Simulation summary

With r²SCAN+U, we obtain for Na2UNpO6 [P21/c] an energy above hull of 55 meV/atom and a density of 7.29 g/cm³.

Calculations on CoRhF6 [P-1] with r²SCAN+U yield an energy above hull of 0.0 meV/atom and a density of 4.72 g/cm³.

Calculations on Zn2SiAs3 [Imm2] with DFT-r2SCAN yield a mean Bader basin volume (Zn) of 15.9 Å³, a mean Bader basin volume (Si) of 12.8 Å³ and a mean Bader basin volume (As) of 28.2 Å³.

Calculations on Cs2TlPb2F7 [C2/m] with DFT-r2SCAN yield an electron density of states mass of 2.1 m_e, an effective density of conduction states at 300 K of 7.6e+19 per cm³, a distance to the next conduction band of 0.48 eV, a hole mass of 1.2 m_e, a hole density of states mass of 1.2 m_e and an effective density of valence states at 300 K of 3.5e+19 per cm³.